cubic Al8SbAs7 (F-43m), iodine incorporated on the antimony sublattice, an ordered alloy by r2SCAN => distance from the I atom to its nearest neighbour, Al (charge 0) 2.75 Å, displacement of the I atom from the lattice site (charge 0) 0.03 Å